Calculations on TaC2H6SeCl5 in Cmc21 with r2SCAN+rVV10 yield a linear pressure coefficient of E_g of -80.2 meV/GPa, a calculated change in band gap per unit volumetric strain of 0.87 eV, a calculated dE_g^dir/d ln V of 0.87 eV and a bulk modulus of 10.8 GPa.
With DFT-r2SCAN, we obtain for Mn3Ge2 in R-3m a Drude plasma frequency of 1.89 eV, a r.m.s. Fermi speed of 2.25 ×10⁵ m/s, a bulk resistivity × electron mean free path of 33.1 ×10⁻¹⁶ Ω m², a lowest plasma frequency ω_p of 1.78 eV, a maximum Drude plasma frequency of 2.08 eV and a ρλ along the most favorable axis of 28.2 ×10⁻¹⁶ Ω m².